First-principles data

HISS predicts that silicon substituting for indium together with added hydrogen near the amorphous HfO$_{2}$/amorphous In$_{2}$O$_{3}$ interface (a-In$_{2}$O$_{3}$ side of interface 1, d = 3.1 Å) (remark: one site in one model; includes a wider rearrangement of the stack; the same calculation in HSE06 missed its lab check) has an ε(+4/+2) − E$_{VBM}$, a-In$_{2}$O$_{3}$ of 1.86 eV.